First-principles data

Crystal  Symmetry  Theory  Result
Pd9PtBi2  P4/mmm  r2SCAN  worst-axis resistivity scaling figure of merit ρ0 × λ 26.0 ×10⁻¹⁶ Ω m²
Sn₂BaTe₃  Pmc2₁  r2SCAN+rVV10 shifted to the HSE06 gap  calculated absorption onset relative to the band gap 0.37 eV; direct optical absorption onset E_onset at 10 μm⁻¹ 1.62 eV; absorption coefficient at 589 nm from direct transitions 22 per μm; ideal solar conversion efficiency of a 0.5 micron thick PV cell without phonon-assisted absorption 22.9 %
RuSeS  Pmn2₁  r2SCAN  ⟨V_Bader⟩(Ru) 14.6 Å³; ⟨V_Bader⟩(Se) 18.7 Å³; ⟨V_Bader⟩(S) 17.3 Å³
Ni₆WTi  P6̄m2  r2SCAN  Ni–Ni nearest-neighbor distance 2.46 angstrom; shortest Ti–Ni distance 2.51 angstrom; shortest W–Ni distance 2.51 angstrom
La2AuGe3  Fmmm  r2SCAN  Ge–Ge nearest-neighbor distance 2.47 angstrom; shortest Au–Ge distance 2.50 angstrom; shortest La–Ge distance 3.29 angstrom; shortest La–Au distance 3.33 angstrom
RuAg₂F₈  C2/m  r2SCAN  silver 4d occupation number per atom 9.6; normalized first moment of the occupied Ag 4d projected density of states about EF -2.00 eV; ruthenium 4d occupation number per atom 5.2; normalized first moment of the occupied Ru 4d projected density of states about EF -5.49 eV; fluorine 2p occupation number per atom 5.5; normalized first moment of the occupied F 2p projected density of states about EF -4.34 eV
CoMnSc  Imma  r2SCAN  magnetization M 1.22 μB per atom
MoTeSe  P6̄m2  r2SCAN+rVV10  elastic stiffness C11 157 GPa; elastic stiffness C12 37.6 GPa; elastic stiffness C13 11.6 GPa; elastic stiffness C33 46.6 GPa; elastic stiffness C44 16.8 GPa